Simulation summary

β-Si3N4(0001) surface with 6.0 NH2/nm² and 6.0 NH/nm², reaction N-H* + SiH3(NSi2H6) → N-SiH2(NSi2H6)* + H2 (first ligand exchange), 1.50 nm² cell
functional: rev-vdW-DF2//r2SCAN+rVV10
remark: r2SCAN+rVV10 missed its lab check on barriers
activation barrier relative to the adsorbed state: 1.19 eV
ΔE‡ measured from the infinitely separated reactants: 0.79 eV
Ea,rev (from adsorbed products): 1.42 eV